In4Ga2PAs5 [Pm], Ge substituting for Ga (site 1 of 2), 25% Ge | r²SCAN | unit-cell edge length a 7.279 Å | unit-cell parameter b 4.228 Å | unit-cell parameter c 10.28 Å | average distance from the impurity site to the 4 nearest atoms 2.530 Å | volumetric strain based on volume per atom 1.230 %
orthorhombic Sc₂S₃ [Fddd], Bi-on-S substitution (BiS) (site 1 of 2), sublattice concentration 1/24 | DD-r2SCANH | calculated widest gap in the density of states around E_F 0.441 eV | calculated HOMO-LUMO gap 0.000 eV | total spin magnetic moment of the cell 1 Bohr magnetons | max. atomic spin moment m_s 0.325 Bohr magnetons; vs experiment: undoped Sc2S3 (Fddd): band gap 2.8 eV
cubic Hg₃PbTe₄ [P4̄3m], In-on-Pb substitution (InPb), sublattice concentration 1/4 | HSE (remark: doubtful) | calculated widest gap in the density of states around E_F 0.377 eV | calculated HOMO-LUMO gap 0.000 eV
hexagonal CsH(101̄0) surface [P6₃/mmc], 11.2-Å-thick slab | SCAN+rVV10 | valence band maximum below the vacuum level 2.35 eV
tetragonal Cu₃TiHf(100) surface [P4/nmm], 9.5-Å-thick slab | mBEEF (remark: doubtful: it includes the strain energy of another functional's geometry) | surface energy σ 2.04 J/m2
tetragonal ZnBeTe₂(110) surface [I4̄2d], 8.3-Å-thick slab | r²SCAN | surface energy σ 0.37 J/m2
orthorhombic GeSi₆C [Amm2], P-on-Si substitution (PSi) (next to 1 C), sublattice concentration 1/24 | DFT-LDA (remark: doubtful: it includes the strain energy of another functional's geometry) | substitution energy 0.20 eV
tetragonal AgAu₅Si [P4/mmm], neutral Si vacancy defect (VSi), 28 atoms per supercell | r²SCAN | average nearest-neighbor outward relaxation at the defect site -0.072 Å | largest host-atom relaxation distance 0.073 Å
TeI4 [P-1], neutral I vacancy (site 4 of 4), 30-atom cell, I-rich | r2SCAN+D3(BJ) (remark: doubtful: it includes the strain energy of another functional's geometry) | ΔE_f 1.45 eV
trigonal Al₃CoRhRu [P3m1], Fe-on-Al substitution (FeAl) (next to 6 Al, 3 Co, 2 Rh and 3 Ru), sublattice concentration 1/18 | r2SCAN+rVV10 (remark: doubtful) | N(E) within ~0.4 eV of E_F 0.228 states/eV per atom | DOS spin polarization near E_F 1.77 % | total spin magnetic moment of the cell 4.23 Bohr magnetons | max. atomic spin moment m_s 3.234 Bohr magnetons
PtTeSe₄, Li-on-Pt substitution (LiPt) in a sheet, 12.5% Li-doped | HSE | calculated widest gap in the density of states around E_F 0.899 eV | calculated HOMO-LUMO gap 0.000 eV
LiScPb2O6 [R3], In substituting for Pb (site 1 of 2), 25% In | r²SCAN | calculated widest gap in the density of states around E_F 1.403 eV | calculated HOMO-LUMO gap 0.000 eV